Simulation summary

r²SCAN run on Ti3Mn [Immm] finished: compression modulus = 144 GPa
r²SCAN run on Cu4ZrTe4 [P-43m] finished: compression modulus = 60 GPa
r²SCAN run on TaW2Si6 [C222] finished: compression modulus = 222 GPa
r²SCAN run on Mg4Zr [C2/m] finished: compression modulus = 49 GPa
r²SCAN run on Sc2WC2 [#15] finished: compression modulus = 158 GPa
r2SCAN+rVV10 run on SrMgAg2 [#62] finished: compression modulus = 41 GPa
r²SCAN run on Pd21Pb2P6 [#225] finished: compression modulus = 166 GPa
r2SCAN+U run on Mg8V5O16 [#12] finished: compression modulus = 154 GPa
r2SCAN+U run on clinopyroxene SrCoGe2O6 finished: compression modulus = 109 GPa
r2SCAN+rVV10 run on Ag2CdSnSeS3 [Pc] finished: compression modulus = 56 GPa
r²SCAN run on double perovskite Ba2MgUO6 finished: compression modulus = 116 GPa
r2SCAN+rVV10 run on Zn(NH3)CO3 [#33] finished: compression modulus = 25 GPa
r²SCAN run on 1T-PdS2 finished: compression modulus = 31 GPa
r²SCAN run on MgZnSn2O6 [#146] finished: compression modulus = 164 GPa
r²SCAN run on Ta2V3Ge [#194] finished: compression modulus = 199 GPa
r²SCAN run on Cd3In2Se6 [#146] finished: compression modulus = 32 GPa
r2SCAN+U run on MnGeO3 ilmenite finished: compression modulus = 184 GPa
r²SCAN run on SrNi2Ga2 [#70] finished: compression modulus = 75 GPa
r²SCAN run on Zr3Ta2C5 [#166] finished: compression modulus = 273 GPa
r2SCAN+rVV10 run on ZrSeS [#11] finished: compression modulus = 34 GPa
r2SCAN+rVV10 run on SrMg8Zn3Te12 [P1] finished: compression modulus = 39 GPa
r2SCAN+rVV10 run on BaZrO3 [#140] finished: compression modulus = 162 GPa
r2SCAN+rVV10 run on RbSnBr3 [Pnma] finished: compression modulus = 19 GPa
r²SCAN run on CaPbAl4O8 [#4] finished: compression modulus = 86 GPa
r²SCAN run on Tm4HfN5 [I4/m] finished: compression modulus = 206 GPa
r²SCAN run on Ti2Pt3 [Cmcm] finished: compression modulus = 204 GPa
r2SCAN+rVV10 run on RbTa(PO4)2 [#12] finished: compression modulus = 37 GPa
GGA-PBEsol run on ZnTi4N3 [#194] finished: compression modulus = 202 GPa
r²SCAN run on K2Cu2HfSe4 [#12] finished: compression modulus = 43 GPa
r²SCAN run on HgIn2GeN4 [#121] finished: compression modulus = 147 GPa
r²SCAN run on Heusler Rh2CuSn [Fm-3m] finished: compression modulus = 200 GPa
r²SCAN run on UTaO5 [#17] finished: compression modulus = 187 GPa